Simulation summary

| Formula | Symmetry | System | Method | Remark | Formation energy [eV] |
|---|---|---|---|---|---|
| Ti$_5$Ru$_4$Al | P4/mmm, no. 123 | neutral antisite titanium on the aluminum sublattice (TiAl), 40-atom supercell, referenced to the pure elements | SG4 | doubtful: it includes the strain energy of another functional's geometry | 0.08 |
| ordered Sr$_{0.5}$Ca$_{0.5}$Ag | Pmma, no. 51 | neutral silver vacancy (VAg) (next to 2 Ag, 6 Ca and 1 Sr), 32-atom supercell, referenced to the pure elements | r2SCAN+D4+SOC | doubtful: it includes the strain energy of another functional's geometry | 0.83 |
| Hf$_6$PdIn$_2$ | P$\bar{6}$2m, no. 189 | neutral indium vacancy (VIn), 27-atom supercell, referenced to the pure elements | PET-OMat-S (machine-learned potential) | - | 2.45 |
| PdCuSn$_4$ | Fmmm, no. 69 | neutral antisite tin on the palladium sublattice (SnPd), 24-atom supercell, referenced to the pure elements | r2SCAN | doubtful | 2.46 |
| NbRh2Al | P4/mmm | neutral Al vacancy, 32-atom cell, from the pure elements | r2SCAN | - | 3.86 |
| ZrBi | P2$_1$3, no. 198 | neutral carbon at an interstitial site (C$_\text{i}$), zirconium-rich, 32 atoms/cell | PBEsol | - | 1.40 |
| La$_8$Sn$_5$Te | I$\bar{4}$, no. 82 | neutral antisite tin on the lanthanum sublattice (SnLa) (site 1 of 2), 28-atom supercell, referenced to the pure elements | LDA | doubtful: it includes the strain energy of another functional's geometry | 1.29 |
| YRhAu2 | P4/mmm | neutral B interstitial, 32-atom cell, from the pure elements | HSE06 | doubtful: it includes the strain energy of another functional's geometry | 1.20 |
| Hf3Sn2S2Se8 | P-3m1 | neutral Se vacancy (site 3 of 4), 45-atom cell, from the pure elements | r2SCAN+D3(BJ)-ATM | doubtful: it includes the strain energy of another functional's geometry | 4.00 |
| ordered Sn$_{0.5}$Ge$_{0.5}$ | P$\bar{1}$, no. 2 | neutral germanium vacancy (VGe) (site 3 of 3), germanium-rich, 24 atoms/cell | PBEsol | - | 1.57 |
| ordered InCl$_{0.25}$I$_{0.75}$ | Cmmm, no. 65 | neutral indium vacancy (VIn) (next to 2 Cl and 4 I), 32-atom supercell, referenced to the pure elements | vdW-DF-cx | doubtful: the cell's symmetry or starting geometry may have kept it from a lower structure | 0.81 |
| GaBSb$_2$ | R3m, no. 160 | neutral antisite gallium on the boron sublattice (GaB), 28-atom supercell, referenced to the pure elements | PBEsol | - | -1.57 |